a mean-field microkinetic model on optB88-vdW//rev-vdW-DF2 (worse than guessing on published processes) predicts that thermal ALD of Al3Ti on Al-terminated Al3Ti(110) from Ti(N(CH3)2)2Cl2, then Al(N(CH3)2)3, then H2 (doses: 10 Pa for 2 s then 100 Pa for 10 s then 100 Pa for 10 s, with 5 s purges) (remark: this model missed its lab check; growth from the precursor alone may be false; the model has no sink for the precursor's carbon, so any that stays limits growth; saturation is unsure, as dense layers rebuild the surface; no growth of Al3Ti, with solid TiC favoured; that may be false, as this functional puts deposition too far uphill) has a net areal density of Al atoms added per cycle at 100 °C of 0.00 atoms/nm², a net areal density of Ti atoms added per cycle at 100 °C of 0.00 atoms/nm², a net areal density of Al atoms added per cycle at 200 °C of 0.00 atoms/nm² and a net areal density of Ti atoms added per cycle at 200 °C of 0.00 atoms/nm².

a mean-field microkinetic model on optB88-vdW//rev-vdW-DF2 (worse than guessing on published processes) gives thermal ALD of CuAl2 on Al-terminated θ-CuAl2(001) from Cu(hfac)2, then AlCl3, then H2 (doses: 10 Pa for 2 s then 100 Pa for 10 s then 100 Pa for 10 s, with 5 s purges, hfac: hexafluoroacetylacetonate) (remark: this model missed its lab check; the precursor already loosens a ligand as it lands; the model has no sink for the precursor's carbon, so any that stays limits growth; saturation is unsure, as dense layers rebuild the surface; no growth of CuAl2, with solid Al2O3 favoured; that may be false, as this functional puts deposition too far uphill) a net areal density of Al atoms added per cycle at 100 °C of 0.00 atoms/nm² and a net areal density of Cu atoms added per cycle at 100 °C of 0.00 atoms/nm².

a mean-field microkinetic model on rev-vdW-DF2 (worse than guessing on published processes) gives thermal ALD of RhAl on Al/Rh-terminated RhAl(110) from Rh(acac)3, then Al(CH3CH(CH2)CH3)3 (doses: 10 Pa for 2 s then 100 Pa for 10 s, with 5 s purges, acac: acetylacetonate) (remark: this model missed its lab check; the model has no sink for the precursor's carbon, so any that stays limits growth; no growth of RhAl, with solid C favoured; that may be false, as this functional puts deposition too far uphill) a net areal density of Al atoms added per cycle at 100 °C of 0.00 atoms/nm² and a net areal density of Rh atoms added per cycle at 100 °C of 0.00 atoms/nm².

a mean-field microkinetic model on optB88-vdW//rev-vdW-DF2 (worse than guessing on published processes) gives thermal ALD of TiAl on Al-terminated γ-TiAl(110) from Ti(N(CH3)2)3Cp, then AlI3, then H2 (doses: 10 Pa for 2 s then 100 Pa for 10 s then 100 Pa for 10 s, with 5 s purges) (remark: this model missed its lab check; the model has no sink for the precursor's carbon, so any that stays limits growth; saturation is unsure, as dense layers rebuild the surface; etching, with solid TiC favoured; that may be false, as this functional puts deposition too far uphill; the amount may depend on the film's assumed reach) a net areal density of Al atoms added per cycle at 300 °C of -3.5 atoms/nm², a net areal density of Ti atoms added per cycle at 300 °C of -3.5 atoms/nm², a net areal density of Al atoms added per cycle at 400 °C of -7.5 atoms/nm² and a net areal density of Ti atoms added per cycle at 400 °C of -7.5 atoms/nm².

a mean-field microkinetic model on optB88-vdW//rev-vdW-DF2 (worse than guessing on published processes) predicts that thermal ALD of CoAl on Al/Co-terminated CoAl(110) from CoCp2, then Al(C2H5)3 (doses: 10 Pa for 2 s then 100 Pa for 10 s, with 5 s purges) (remark: this model missed its lab check; the model has no sink for the precursor's carbon, so any that stays limits growth; no growth of CoAl, with solid C favoured; that may be false, as this functional puts deposition too far uphill) has a net areal density of Al atoms added per cycle at 100 °C of 0.00 atoms/nm², a net areal density of Co atoms added per cycle at 100 °C of 0.00 atoms/nm², a net areal density of Al atoms added per cycle at 300 °C of 0.00 atoms/nm², a net areal density of Co atoms added per cycle at 300 °C of 0.00 atoms/nm², a net areal density of Al atoms added per cycle at 400 °C of 0.00 atoms/nm² and a net areal density of Co atoms added per cycle at 400 °C of 0.00 atoms/nm².

a mean-field microkinetic model on r2SCAN+rVV10//rev-vdW-DF2 (worse than guessing on published processes) gives thermal ALD of RuAl on Al-terminated RuAl(100) from Ru(tmm)(CO)3, then AlCl3, then H2 (doses: 10 Pa for 2 s then 100 Pa for 10 s then 100 Pa for 10 s, with 5 s purges, tmm: trimethylenemethane) (remark: this model missed its lab check; growth from the precursor alone may be false; the model has no sink for the precursor's carbon, so any that stays limits growth; some by-products' volatility is assumed; no growth of RuAl, with solid C favoured; that may be false, as this functional puts deposition too far uphill) a net areal density of Al atoms added per cycle at 100 °C of 0.00 atoms/nm², a net areal density of Ru atoms added per cycle at 100 °C of 0.00 atoms/nm², a net areal density of Al atoms added per cycle at 200 °C of 0.00 atoms/nm² and a net areal density of Ru atoms added per cycle at 200 °C of 0.00 atoms/nm².

a mean-field microkinetic model on r2SCAN+rVV10//rev-vdW-DF2 (worse than guessing on published processes) predicts that Al$_{3}$Ta thermal ALD with alternating Ta(CH$_{3}$)$_{3}$Cl$_{2}$ and Al(C$_{2}$H$_{5}$)$_{3}$ pulses, Ta(CH$_{3}$)$_{3}$Cl$_{2}$ first, on Al-terminated Al$_{3}$Ta(110) (doses: 10 Pa for 2 s then 100 Pa for 10 s, with 5 s purges) (remark: this model missed its lab check; growth from the precursor alone may be false; the model has no sink for the precursor's carbon, so any that stays limits growth; saturation is unsure, as dense layers rebuild the surface; the cycles deposit an excess of the co-reactant's metal, off the film's composition; the amount may depend on the film's assumed reach; the co-reactant alone keeps depositing its own metal) has a net areal density of Al atoms added per cycle at 400 °C of 9300 atoms/nm² and a net areal density of Ta atoms added per cycle at 400 °C of 8.9 atoms/nm².

a mean-field microkinetic model on optB88-vdW//rev-vdW-DF2 (worse than guessing on published processes) predicts that thermal ALD growth of IrAl (IrCl(CO)$_{3}$ → AlH$_{3}$(N(CH$_{3}$)$_{3}$)) on IrAl(110) with mixed Al/Ir termination (doses: 10 Pa for 2 s then 100 Pa for 10 s, with 5 s purges) (remark: this model missed its lab check; growth from the precursor alone may be false; the model has no sink for the precursor's carbon, so any that stays limits growth; saturation is unsure, as dense layers rebuild the surface; unlimited, CVD-like growth from an endless supply of gas, off the film's composition, with solid C favoured; the amount may depend on the film's assumed reach; the co-reactant alone keeps depositing its own metal) has a net areal density of Al atoms added per cycle at 300 °C of 460000 atoms/nm², a net areal density of Ir atoms added per cycle at 300 °C of 110 atoms/nm², a net areal density of Al atoms added per cycle at 400 °C of 1.1e+07 atoms/nm² and a net areal density of Ir atoms added per cycle at 400 °C of 130 atoms/nm².

a mean-field microkinetic model on RPBE//rev-vdW-DF2 (worse than guessing on published processes) predicts that the ScI$_{3}$/Al(CH$_{3}$CH(CH$_{2}$)CH$_{3}$)3 thermal ALD process for Al$_{3}$Sc on Al/Sc-terminated Al$_{3}$Sc(111) (doses: 10 Pa for 2 s then 100 Pa for 10 s, with 5 s purges) (remark: this model missed its lab check; no growth of Al3Sc; that may be false, as this functional puts deposition too far uphill; not yet steady) has a net areal density of Al atoms added per cycle at 300 °C of -0.0052 atoms/nm² and a net areal density of Sc atoms added per cycle at 300 °C of 0.00 atoms/nm².

a mean-field microkinetic model on optB88-vdW//rev-vdW-DF2 (worse than guessing on published processes) predicts that thermal ALD of NiAl on Al/Ni-terminated NiAl(110) from Ni(CH2CHCH2)Cp, then Al(CH3CH(CH2)CH3)3 (doses: 10 Pa for 2 s then 100 Pa for 10 s, with 5 s purges) (remark: this model missed its lab check; the model has no sink for the precursor's carbon, so any that stays limits growth; the cycles deposit an excess of the co-reactant's metal, with solid C favoured; the co-reactant alone keeps depositing its own metal) has a net areal density of Al atoms added per cycle at 300 °C of 4.8 atoms/nm², a net areal density of Ni atoms added per cycle at 300 °C of 0.00 atoms/nm², a net areal density of Al atoms added per cycle at 400 °C of 9.5 atoms/nm² and a net areal density of Ni atoms added per cycle at 400 °C of 0.00 atoms/nm².